DFT results

Ba(N3)2 (P21/m) by r2SCAN meta-GGA -> volume 16.2 A^3/atom
TlBiTe2 (R-3m), no spin by r²SCAN+rVV10 -> shear modulus μ 20 GPa, Young modulus 51 GPa
Pb₂InBr₅ (I4/mcm), gap: HSE06, wavelength: 589, thickness: 500 by r²SCAN+rVV10 with independent particles and HSE06's gap -> ion-clamped dielectric constant within the independent-particle approximation (IPA) 5.81
K₂PdBr₄ (P4/mmm) by r²SCAN+rVV10 -> theoretical density 3.67 g cm⁻³, energy relative to competing phases -18 meV per atom, cohesive energy Ec 3.07 eV/atom; vs experiment: density = 3.559 g/cm³
Tl₂Hg₃Te₄ (C2/c) by r2SCAN meta-GGA -> theoretical density 8.25 g cm⁻³, energy relative to competing phases -9 meV per atom, cohesive energy Ec 1.89 eV/atom
Na₆O(SO₄)₂ (Fm-3m) by HSE06 hybrid DFT -> calculated lowest direct bandgap 4.72 eV
Ho₃Au₄Sb₄ (P-43m) by r2SCAN meta-GGA -> volume 25.8 A^3/atom
BaHfTe3 (Pnma) by r²SCAN+rVV10 -> theoretical density 6.98 g cm⁻³, energy relative to competing phases -2 meV per atom, cohesive energy Ec 4.72 eV/atom
TiTa₃Nb₂Sn₂ (Pmm2) by DFT (PBE) -> bulk modulus B0 162 GPa
Ni₃ZnGa₂ (P-3m1) by r2SCAN meta-GGA -> calculated band gap Eg 0.00 eV
Ruddlesden–Popper Sr3Ti2O7 (I4/mmm) by r2SCAN meta-GGA -> calculated lowest direct bandgap 2.62 eV
Na₄LiAu₃O₄ (Pmn2₁) by HSE06 under pressure (with r²SCAN's cells and pressures) -> volume deformation potential aV of the smallest direct HSE06 gap 0.08 eV